Simulation summary

We ran LAK ΔSCF on r2SCAN geometries on an O atom (of a hydroxyl; neighbours Zn at 2.07 Å (which has 4 O), In at 2.12 Å (5 O); H at 0.974 Å; 0.97 Å from the defect) at interstitial H (charge +1; as a hydroxyl; nearest metals Zn at 2.4 Å, Zn at 2.5 Å, In at 2.6 Å, Ga at 2.6 Å and In at 2.7 Å) in amorphous In-Ga-Zn-O (In:Ga:Zn = 1:3:2) (remark: a learned potential made the glass; without the cell's charged background, about 0.2 eV higher per unit of positive charge) and found that its O 1s XPS binding energy shift vs. the mean over O atoms in the defect-free film is 0.98 eV. We ran r2SCAN ΔSCF on an O atom (neighbours Zn at 1.92 Å (which has 4 O), In at 2.07 Å (6 O), In at 2.11 Å (6 O)) in amorphous In-Ga-Zn-O (In:Ga:Zn = 10:1:1) (defect-free, melt-quenched sample 3) (remark: not checked against measurements; a learned potential made the glass) and found that its O 1s XPS binding energy shift vs. the mean over O atoms in the defect-free film is -0.53 eV. We ran r2SCAN ΔSCF on an O atom (neighbours Ga at 1.91 Å (which has 4 O), Zn at 1.97 Å (5 O), Zn at 2.05 Å (4 O), Zn at 2.10 Å (4 O)) in amorphous In-Ga-Zn-O (In:Ga:Zn = 1:2:1) (defect-free, melt-quenched sample 2) (remark: not checked against measurements; a learned potential made the glass) and found that its O 1s XPS binding energy shift vs. the mean over O atoms in the defect-free film is 0.28 eV. We ran HSE06 ΔSCF on r2SCAN+rVV10 geometries on an O atom (bonded to H and C) of intact adsorbed acetic acid on buckled-dimer Si$_{0.5}$Ge$_{0.5}$(100)p(2×2) surface without adsorbates (0.82 nm⁻² coverage) (remark: not checked against measurements; one random arrangement of the alloy; less sure, as electrons probably drifted into a level that the hole pulls down) and found that its BE(O 1s) − BE(O 1s of O bonded to H and C in gaseous AcOH) is -1.13 eV. When an O atom (in C8H10O2Ru; bonded to C, and to Ti of the surface; O-C 1.19 Å, O-surface Ti 2.24 Å) of the adsorbed product of the step Ru(dmbd)(CO)3 → Ru(dmbd)(CO)2* + CO* (dmbd = 2,3-dimethylbutadiene) on pristine TiN(100) (0.86 nm⁻² coverage) is calculated with r2SCAN ΔSCF on r2SCAN+rVV10 geometries (remark: not checked against measurements; the product may have lower forms), the ΔBE(O 1s) vs. O bonded to C in Ru(dmbd)(CO)$_{3}$(g) (adsorbate-free surface work function added) is -3.47 eV, the initial-state part of the O 1s shift (relative to O bonded to C in gaseous Ru(dmbd)(CO)3, after adding the adsorbate-free surface's work function) is -1.37 eV and the final-state (screening) part of the O 1s shift (relative to O bonded to C in gaseous Ru(dmbd)(CO)3, after adding the adsorbate-free surface's work function) is -2.10 eV. When an O atom (neighbours Zn at 2.06 Å (which has 5 O), In at 2.15 Å (5 O), In at 2.16 Å (6 O), In at 2.24 Å (6 O); 2.68 Å from the defect) at interstitial H (charge -1; as H on metal; nearest metals In at 1.9 Å, In at 1.9 Å, Zn at 2.7 Å, In at 3.2 Å and In at 3.3 Å) in amorphous In-Ga-Zn-O (In:Ga:Zn = 3:2:1) is calculated with LAK ΔSCF on r2SCAN geometries (remark: not checked against measurements; a learned potential made the glass; usually not the lowest form at this charge; without the cell's charged background, about 0.2 eV higher per unit of positive charge), the O 1s XPS binding energy shift vs. the mean over O atoms in the defect-free film is -0.85 eV. We ran HSE06 ΔSCF on r2SCAN geometries on Ru on Zr's site in monoclinic ZrO2 in P21/c (charge -2, atom: O with 3 Zr at 2.07 to 2.13 Å, 2.9 Å from the defect) (remark: such values missed their lab check) and found that its O 1s binding energy shift with respect to the corresponding site in the pristine bulk is -1.08 eV and its ΔE$_{B}$(O 1s) relative to the perfect-crystal O site average is -0.83 eV. We ran RPBE ΔSCF on r2SCAN+rVV10 geometries on an O atom (bonded to 3 W of the surface) of reacted acetic acid (split into C2H4O (on W) and O (on W)) on adsorbate-free W(110) (0.88 nm⁻² coverage) (remark: not checked against measurements; other products may be lower) and found that its O 1s core-level shift (CLS) from O bound to C in gas-phase AcOH after conversion to the vacuum scale by adding the adsorbate-free surface's work function is -2.86 eV. We ran LAK ΔSCF on r2SCAN geometries on an O atom (of a hydroxyl; neighbours Zn at 2.08 Å (which has 4 O), In at 2.22 Å (6 O), Zn at 2.26 Å (5 O); H at 0.969 Å; 0.97 Å from the defect) at interstitial H (charge -1; as a hydroxyl; nearest metals Zn at 2.4 Å, Zn at 2.5 Å, In at 2.6 Å, Zn at 3.0 Å and Ga at 3.4 Å) in amorphous InGaZnO4 (remark: a learned potential made the glass; metals trap two of the electrons, and in HSE06 such forms are almost never as stable as charge +1; without the cell's charged background, about 0.2 eV higher per unit of positive charge) and found that its O 1s XPS binding energy shift vs. the mean over O atoms in the defect-free film is 1.27 eV. When an O atom (bonded to H and C) of intact adsorbed tBuCOOH on bare Ru(0001) (coverage 0.99 per nm²) is calculated with r2SCAN ΔSCF on r2SCAN+rVV10 geometries (remark: not checked against measurements), the core-level O 1s binding-energy shift (relative to O bonded to H and C in gaseous tBuCOOH, after adding the adsorbate-free surface's work function) is -1.60 eV, the initial-state part of the O 1s shift (relative to O bonded to H and C in gaseous tBuCOOH, after adding the adsorbate-free surface's work function) is 1.36 eV and the final-state (screening) part of the O 1s shift (relative to O bonded to H and C in gaseous tBuCOOH, after adding the adsorbate-free surface's work function) is -2.96 eV. When an O atom (bonded to 5 Hf at 2.11 to 2.82 Å; 3.6 Å into the amorphous HfO2 from the SiO2/HfO2 interface nearest the channel's lower face) in a stack of HfO2/SiO2 on Si(001) (model 2) is calculated with PBEsol ΔSCF on HSE06 geometries (remark: atoms' shifts narrowly missed their lab check; one small model of the interface; includes this model's interface dipole), the ΔBE(O 1s) vs. the interior mean of the a-SiO$_{2}$ on the channel's top surface is -2.20 eV, the initial-state O 1s CLS vs. the mean line inside a-SiO$_{2}$ on the upper channel face is -0.73 eV and the final-state shift ΔE$_{final}$(O 1s) from the mean line inside the a-SiO$_{2}$ on the upper channel surface is -1.47 eV. We ran HSE06 ΔSCF on an O atom (bonded to 2 Si at 1.61 to 1.64 Å with an angle of 165°; 1.6 Å from the defect's centre; 0.3 Å into the amorphous SiO2 from the interface) at a Si dangling bond (backed by two Si and one O) (charge 0; spin moment 1 μB; 0.8 Å into the Si from the interface) in a stack of SiO2 on Si(001) under 1.5% biaxial tension (remark: atoms' shifts narrowly missed their lab check; one small model of the interface; the mean of any spin-split line) and found that its O 1s binding energy shift relative to the average inside the defect-free amorphous SiO$_{2}$ is -1.09 eV. We ran r2SCAN ΔSCF on Br substituting for O ($\mathrm{Br_{O}}$) in α-quartz silicon(IV) oxide (charge +1, atom: O with 2 Si at 1.58 to 1.65 Å, 3.2 Å from the defect) (remark: such values missed their lab check) and found that its O 1s core-level shift (CLS) referenced to the ideal bulk crystal is 1.35 eV, its initial-state component of the oxygen 1s XPS chemical shift, referenced to the defect-free host is 1.49 eV and its final-state relaxation contribution to the O 1s BE shift from the perfect-lattice value is -0.14 eV. We ran r2SCAN ΔSCF on an O atom (neighbours Ga at 1.97 Å (which has 4 O), Ga at 1.99 Å (4 O), Zn at 2.11 Å (4 O), In at 2.30 Å (6 O); 2.21 Å from the defect) at an O vacancy (charge +2; the missing O was bonded to 1 In, 1 Ga and 1 Zn; nearest metals Ga at 2.1 Å, Zn at 2.1 Å, In at 2.3 Å, In at 3.7 Å and In at 3.8 Å) in amorphous In-Ga-Zn oxide (In:Ga:Zn = 2:1:1) (remark: not checked against measurements; a learned potential made the glass; without the cell's charged background, about 0.2 eV higher per unit of positive charge) and found that its O 1s XPS binding energy shift vs. the mean over O atoms in the defect-free film is 1.11 eV. We ran HSE06 ΔSCF on r2SCAN geometries on Pt at an interstitial site ($\mathrm{Pt_{i}}$) in α-aluminium oxide (charge 0, atom: O with 2 Al at 1.74 to 1.84 Å and 1 Pt at 1.91 Å, 1.9 Å from the defect) (remark: such values missed their lab check) and found that its O 1s core-level shift (CLS) referenced to the ideal bulk crystal is -0.74 eV. When Br on O's site in bixbyite In2O3 in Ia-3 (charge +1, atom: O with 4 In at 2.07 to 2.24 Å, 4.4 Å from the defect) is calculated with PBEsol ΔSCF on r2SCAN geometries (remark: such values missed their lab check), the O 1s core-level shift (CLS) referenced to the ideal bulk crystal is 0.66 eV.